Calculated properties

| compound | system | functional | remark | shortest Ti-N bond distance [Å] | longest Ti–N bond length [Å] | Ti–F bond length to the adsorbate [Å] |
|---|---|---|---|---|---|---|
| pristine TiN (100) facet | surface Ti atom (bonded to 5 N, and to F of the adsorbate; level with the adsorbate-free surface's top heavy atom; one of 4 alike) beside the adsorbed product of the step MoF6 → MoF5* + F*, coverage 0.86 per nm² | r2SCAN+rVV10 | the program warned about the relaxation's electronic state; may be in another magnetic state; the product may have lower forms | 2.07 | 2.16 | 2.02 |